DFT results

pristine molybdenum (110) substrate, surface Mo atom (bonded to 10 Mo, and to Cl and Si of the adsorbate; 0.1 Å above the adsorbate-free surface's top heavy atom) beside intact adsorbed SiH2Cl2, adsorbate coverage of 0.89 per nm² by PBEsol ΔSCF on r2SCAN+rVV10 geometries (remark: its lab check passed, but had no case like this; at best metastable, as a reacted form is lower) => Mo 3d5/2 binding energy (referenced to the Fermi level, calibrated to one measured line) 227.79 eV, XPS chemical shift of Mo 3d5/2 from the substrate component -0.11 eV
gas-phase reaction Y(iPr-fmd)3 → Y(iPr-fmd)2 + iPr-fmd, iPr-fmd: N,N'-diisopropylformamidinato by PBE0-D3(BJ) (remark: not checked against measurements; the functionals disagree widely) => ΔH_diss(298 K) of the bond 492.5 kJ mol⁻¹, reaction entropy at 298 K and 1 bar 253 J/(mol K)
F-covered GaN(0001) (3 F per 4 topmost Ga), surface Ga atom (bonded to 3 N and F; 1.8 Å below the surface's top heavy atom; one of 6 alike) by r2SCAN ΔSCF on r2SCAN+rVV10 geometries (remark: its lab check passed, but had no case like this; the slab has an unscreened polarization field) => final-state component of the Ga 2p3/2 CLS (referenced to the substrate line) 0.44 eV
Ge(001)–GeO2 interface model 2, O atom (bonded to 2 Ge at 1.75 Å with an angle of 132°; 3.6 Å from the defect's centre; 1.0 Å into the Ge from the interface) at a Ge dangling bond (backed by two O and one Ge) (charge -1; 1.5 Å into the amorphous GeO2 from the interface) in a stack by HSE06 (remark: one small model of the interface) => O IAO charge (ground state) -0.81 e
clean (0001) surface of ruthenium, H2O adsorbed on a full inhibitor layer of benzaldehyde (bound by benzaldehyde → C7H5O* + ½ H2; 2.5 per nm²), slab cell with a surface area of 1.57 nm² by transition-state theory on r2SCAN+rVV10 (remark: this method missed its lab check on layers' densities and losses; includes a rearrangement of the surface) => E_a(molecular desorption, 250 °C) in the Arrhenius rate law 0.65 eV, log10 of the prefactor of molecular desorption in s⁻¹ at 250 °C 17.4, log10(k_des/s⁻¹) for molecular desorption at 150 °C 9.6, log10(k_des/s⁻¹) for molecular desorption at 250 °C 11.1, log10(k_des/s⁻¹) for molecular desorption at 350 °C 12.1, log10(k_des/s⁻¹) for molecular desorption at 450 °C 12.8
MoO2Cl2 on an initially clean (100) surface of MgO, molecular adsorption, coverage 0.71 nm⁻² by HSE06-D3//r2SCAN+rVV10 (remark: not checked against measurements; a bond of the surface opens) => E_ads (negative for stable adsorption) -2.01 eV
gaseous SnMe3(OH), name: hydroxotrimethyltin by ωB97X-D3(BJ) => Sn partial atomic charge (Hirshfeld) 0.59 e, min. Hirshfeld charge per Me ligand -0.11 e, most positive Hirshfeld partial charge among the CH3 ligands -0.10 e, hydroxo ligand Hirshfeld charge q(OH) -0.27 e
F-adsorbed Ge(100) (θ = 4.7 F/nm², clean starting surface: p(2×2), buckled dimers), removal of one surface atom as GeF2(g), A = 1.28 nm² per surface cell by HSE06//r2SCAN+rVV10 (remark: not checked against measurements; an upper bound) => E_rem, lowest value among the sites found, any ligands sourced from the surface 2.78 eV